Simulation summary

monoclinic ZrO2 (P21/c), Al on Zr's site next to Ta on Zr's site, charge 0, atom: O with 1 Al at 2.02 Å, 1 Ta at 2.05 Å and 1 Zr at 2.15 Å, 2.0 Å from the defect
functional: DFT (r2SCAN)
ground-state Bader charge of O: -1.35 e
change in O Bader charge relative to the perfect crystal: -0.05 e

monoclinic hafnium oxide, defect pair of a Li interstitial and Mg replacing Hf, charge -1, atom: O with 1 Li at 2.02 Å, 2 Hf at 2.03 to 2.11 Å and 1 Mg at 2.17 Å, 2.0 Å from the defect
functional: DFT (r2SCAN)
ground-state Bader charge of O: -1.36 e
change in O Bader charge relative to the perfect crystal: -0.07 e

bare β-Ga2O3(010), surface O atom (bonded to H and 2 Ga; 0.1 Å below the adsorbate-free surface's top heavy atom) beside reacted HCOOH (split into CHO2 (on Ga) and H (on O)), coverage 0.73 per nm²
functional: r²SCAN on r²SCAN+rVV10 geometries
remark: the surface is metastable, as it has a lower form; other products may be lower
Bader charge on O in the ground state: -1.27 e
Bader charge on O in the core-hole state, including the charge of the hole: -0.86 e

(101)-oriented α-cristobalite SiO₂ with a single-silanol surface concentration of 4.9 × 10¹⁴ cm⁻², O atom (in C4H10AlO3; bonded to 2 O) of the adsorbed product of the step O-AlEt2* + O3 → O-AlEt(CH2CH2-OOOH)* (earlier: AlEt3 monomer binds at O-H and loses Et as C2H6), adsorbed at an areal density of 0.61/nm²
functional: r²SCAN on r²SCAN+rVV10 geometries
remark: the product may have lower forms; less sure, as electrons probably drifted into a level that the hole pulls down
Bader charge on O in the core-hole state, including the charge of the hole: 0.03 e
increase in the adsorbate's Bader electron population with the core hole (an overestimate of the charge transfer): 0.11